Computed values

When polar orthorhombic (Pca21) HfO2 with Sc on 9.38% of the cation sites and P on 9.38% of the cation sites (stress-free, one quasi-random Hf26Sc3P3O64 cell) is calculated with r2SCAN meta-GGA (remark: not checked against measurements), the bulk modulus K (VRH) is 160 GPa and the isotropic aggregate shear modulus, (G<sub>V</sub> + G<sub>R</sub>)/2 is 77 GPa. We ran DFT-LDA on Nb,N-codoped polar orthorhombic Hf<sub>0.5</sub>Zr<sub>0.5</sub>O<sub>2</sub> (Pca2₁) with Nb on 12.5% of cation sites and N on 6.25% of anion sites (unstressed, disorder represented by a single Hf<sub>14</sub>Zr<sub>14</sub>Nb<sub>4</sub>O<sub>60</sub>N<sub>4</sub> quasirandom cell) (remark: not checked against measurements) and found that its bulk modulus K (VRH) is 235 GPa and its isotropic aggregate shear modulus, (G<sub>V</sub> + G<sub>R</sub>)/2 is 115 GPa. We ran DFT (PBEsol) on strontium-substituted HfO<sub>2</sub> in the ferroelectric o-phase (Pca21) with a cation doping level of 6.25%, a compensating vacancy concentration of 3.12% of O sites and sequential dopant filling of adjacent (001) cation layers (variable-cell relaxation to zero stress, Hf<sub>30</sub>Sr<sub>2</sub>O<sub>62</sub> supercell) (remark: not checked against measurements) and found that its bulk modulus K (VRH) is 200 GPa and its isotropic aggregate shear modulus, (G<sub>V</sub> + G<sub>R</sub>)/2 is 95 GPa. When lanthanum-doped Hf<sub>0.5</sub>Zr<sub>0.5</sub>O<sub>2</sub> in the polar Pca2_1 phase, La on 18.8% of cation sites with compensating V_O on 4.69% of O sites (unstressed, disorder represented by a single Hf<sub>13</sub>Zr<sub>13</sub>La<sub>6</sub>O<sub>61</sub> quasirandom cell) is calculated with r2SCAN meta-GGA (remark: not checked against measurements; the polar phase is strongly distorted), the bulk modulus K (VRH) is 181 GPa and the isotropic aggregate shear modulus, (G<sub>V</sub> + G<sub>R</sub>)/2 is 79 GPa. When HfO<sub>2</sub> (Pca2₁) doped with C at 6.25% of the cation sublattice (unstressed, disorder represented by a single Hf<sub>30</sub>C<sub>2</sub>O<sub>64</sub> quasirandom cell) is calculated with HSE06 hybrid DFT (remark: not checked against measurements), the bulk modulus K (VRH) is 198 GPa and the isotropic aggregate shear modulus, (G<sub>V</sub> + G<sub>R</sub>)/2 is 101 GPa. We ran DFT (PBEsol) on polar orthorhombic (Pca21) Hf0.5Zr0.5O2 with S on 6.25% of the anion sites (unstressed, disorder represented by a single Hf<sub>16</sub>Zr<sub>16</sub>O<sub>60</sub>S<sub>4</sub> quasirandom cell) (remark: not checked against measurements) and found that its bulk modulus K (VRH) is 199 GPa and its isotropic aggregate shear modulus, (G<sub>V</sub> + G<sub>R</sub>)/2 is 87 GPa. We ran DFT-LDA on Al,Ti-codoped polar orthorhombic (Pca2_1) ZrO<sub>2</sub> with Al on 12.5% and Ti on 6.25% of the cation sites and compensating vacancies on 3.12% of the O sites (unstressed, disorder represented by a single Zr<sub>26</sub>Al<sub>4</sub>Ti<sub>2</sub>O<sub>62</sub> quasirandom cell) (remark: not checked against measurements; uncertain, as one strain is very soft) and found that its bulk modulus K (VRH) is 172 GPa and its isotropic aggregate shear modulus, (G<sub>V</sub> + G<sub>R</sub>)/2 is 78 GPa. We ran r²SCAN+rVV10 on calcium-doped Hf<sub>0.5</sub>Zr<sub>0.5</sub>O<sub>2</sub> in the polar Pca2_1 phase, Ca on 6.25% of cation sites with compensating V_O on 3.12% of O sites (unstressed, disorder represented by a single Hf<sub>15</sub>Zr<sub>15</sub>Ca<sub>2</sub>O<sub>62</sub> quasirandom cell) (remark: not checked against measurements) and found that its bulk modulus K (VRH) is 210 GPa and its isotropic aggregate shear modulus, (G<sub>V</sub> + G<sub>R</sub>)/2 is 100 GPa. When Gd,Sc-codoped polar orthorhombic (Pca2_1) HfO<sub>2</sub> with Gd on 3.12% and Sc on 3.12% of the cation sites and compensating vacancies on 1.56% of the O sites (unstressed, disorder represented by a single Hf<sub>30</sub>GdScO<sub>63</sub> quasirandom cell) is calculated with DFT (PBEsol) (remark: not checked against measurements), the bulk modulus K (VRH) is 214 GPa and the isotropic aggregate shear modulus, (G<sub>V</sub> + G<sub>R</sub>)/2 is 105 GPa. When scandium-doped ZrO<sub>2</sub> in the polar Pca2_1 phase, Sc on 18.8% of cation sites with compensating V_O on 4.69% of O sites (unstressed, disorder represented by a single Zr<sub>26</sub>Sc<sub>6</sub>O<sub>61</sub> quasirandom cell) is calculated with DFT (PBEsol) (remark: not checked against measurements; a more distorted form of the stress-free polar phase is lower), the bulk modulus K (VRH) is 188 GPa and the isotropic aggregate shear modulus, (G<sub>V</sub> + G<sub>R</sub>)/2 is 72 GPa. We ran DFT (PBEsol) on dysprosium-doped HfO<sub>2</sub> in the polar Pca2_1 phase, Dy on 12.5% of cation sites with compensating V_O on 3.12% of O sites (unstressed, disorder represented by a single Hf<sub>28</sub>Dy<sub>4</sub>O<sub>62</sub> quasirandom cell) (remark: not checked against measurements) and found that its bulk modulus K (VRH) is 202 GPa and its isotropic aggregate shear modulus, (G<sub>V</sub> + G<sub>R</sub>)/2 is 86 GPa. When polar orthorhombic (Pca21) ZrO<sub>2</sub> with Al on 9.38% of the cation sites and V on 9.38% of the cation sites (unstressed, disorder represented by a single Zr<sub>26</sub>Al<sub>3</sub>V<sub>3</sub>O<sub>64</sub> quasirandom cell) is calculated with r2SCAN meta-GGA (remark: not checked against measurements; the polar phase is strongly distorted; uncertain, as one strain is very soft), the bulk modulus K (VRH) is 113 GPa and the isotropic aggregate shear modulus, (G<sub>V</sub> + G<sub>R</sub>)/2 is 45 GPa.